With r2SCAN, we obtain for orthorhombic PbBa$_{2}$RaTe$_{4}$ in Cmmm a calculated bandgap of 2.27 eV.
Calculations on Ag2HfO3 in R3c with HSE06 yield a calculated bandgap of 2.59 eV.